Computed values

GeIrO3 (Pm) was studied in r2SCAN, where its density equals 10.08 g/cm³, its energy above competing phases equals 89 meV/atom, its cohesive energy equals 5.19 eV/atom and its states at Fermi level equals 0.24 per eV per atom. Within r2SCAN+rVV10, Ni4AlPSe4 (P63mc) is found to have a density of 5.84 g/cm³, an energy above competing phases of 29 meV/atom and a cohesive energy of 4.32 eV/atom. B2FeRh5Sc2 (P4/mbm) was studied in r2SCAN, where its density equals 8.65 g/cm³, its energy above competing phases equals -52 meV/atom, its cohesive energy equals 6.04 eV/atom and its states at Fermi level equals 0.27 per eV per atom. Y4Cu4O9 (Pmm2) was studied in r2SCAN+U, where its density equals 5.06 g/cm³ and its energy above competing phases equals 57 meV/atom. Within r2SCAN+rVV10, Ac2O2Se (I4/mmm) is found to have a density of 8.36 g/cm³, an energy above competing phases of -125 meV/atom and a cohesive energy of 6.62 eV/atom. BiNa11O16Sn4 (P2) was studied in r2SCAN+rVV10, where its density equals 5.11 g/cm³, its energy above competing phases equals 31 meV/atom and its cohesive energy equals 4.17 eV/atom. GeIn2Se2 (R3m) was studied in r2SCAN+rVV10, where its density equals 5.25 g/cm³, its energy above competing phases equals 154 meV/atom and its cohesive energy equals 3.32 eV/atom. Within r2SCAN+rVV10, Ni3RuSb3 (C2/m) is found to have a density of 9.44 g/cm³, an energy above competing phases of 83 meV/atom, a cohesive energy of 4.41 eV/atom and a states at Fermi level of 0.52 per eV per atom. Cr6Ru (P21/m) was studied in r2SCAN, where its density equals 7.40 g/cm³, its energy above competing phases equals 22 meV/atom, its cohesive energy equals 3.87 eV/atom and its states at Fermi level equals 0.18 per eV per atom. Sm2Nb2O7 (R3m) was studied in r2SCAN, where its density equals 7.06 g/cm³. CrFeTe5 (P21/c) was studied in r2SCAN+rVV10, where its density equals 7.16 g/cm³, its energy above competing phases equals 35 meV/atom and its cohesive energy equals 3.20 eV/atom. Within r2SCAN, Cu2IrO5 (P1) is found to have a density of 8.08 g/cm³, an energy above competing phases of 35 meV/atom, a cohesive energy of 4.37 eV/atom and a states at Fermi level of 0.34 per eV per atom. Within r2SCAN+rVV10, GeO7V2 (P21/c) is found to have a density of 3.93 g/cm³, an energy above competing phases of 21 meV/atom and a cohesive energy of 5.69 eV/atom. Within r2SCAN, Ge3W7 (P4/mmm) is found to have a density of 16.18 g/cm³, an energy above competing phases of 83 meV/atom, a cohesive energy of 6.66 eV/atom and a states at Fermi level of 0.33 per eV per atom. Within r2SCAN, As2GaMn (I-42d) is found to have a density of 4.93 g/cm³, an energy above competing phases of 176 meV/atom, a cohesive energy of 3.23 eV/atom and a states at Fermi level of 0.21 per eV per atom. Al19Mn7 (P-3m1) was studied in r2SCAN, where its density equals 3.88 g/cm³, its energy above competing phases equals 34 meV/atom, its cohesive energy equals 3.69 eV/atom and its states at Fermi level equals 0.37 per eV per atom. Within r2SCAN+rVV10, F6NbSn (Immm) is found to have a density of 4.71 g/cm³, an energy above competing phases of 12 meV/atom and a cohesive energy of 4.93 eV/atom. Within r2SCAN, GaNb3N6 (Amm2) is found to have a density of 5.48 g/cm³, an energy above competing phases of 213 meV/atom and a cohesive energy of 5.86 eV/atom. LiO6VW (Cm) was studied in r2SCAN, where its density equals 5.36 g/cm³, its energy above competing phases equals 29 meV/atom and its cohesive energy equals 5.88 eV/atom. α-AlNaO2 was studied in r2SCAN, where its density equals 3.62 g/cm³ and its cohesive energy equals 5.37 eV/atom. As measured, it has a density of 3.61 g/cm³ (α-NaFeO2 type, high-pressure form, synthesised at 110 kbar and 900 C). Bi2Fe4O9 (Pbam) was studied in r2SCAN+U, where its density equals 6.36 g/cm³ and its energy above competing phases equals 0 meV/atom. Experimentally, Bi2Fe4O9 (Pbam) has a density of 6.51 g/cm³ (orthorhombic, ceramic). Ru7B3 (P63mc) was studied in r2SCAN, where its density equals 10.84 g/cm³, its cohesive energy equals 6.41 eV/atom and its states at Fermi level equals 0.812 per eV per atom. Experimentally, Ru7B3 (P63mc) has a density of 10.789 g/cm³ (X-ray). Within r2SCAN, In (Fm-3m) (no spin) is found to have a density of 7.27 g/cm³, a cohesive energy of 2.40 eV/atom and a states at Fermi level of 0.436 per eV per atom. Experiment gives In (I4/mmm) a cohesive energy of 2.52 eV per atom (0 K). Experiment gives In (face-centred tetragonal, I4/mmm) a density of 7.31 g/cm³ (293 K). Ba2Zn3Se5 (I-4m2) was studied in r2SCAN, where its density equals 5.52 g/cm³, its energy above competing phases equals 92 meV/atom and its cohesive energy equals 3.49 eV/atom.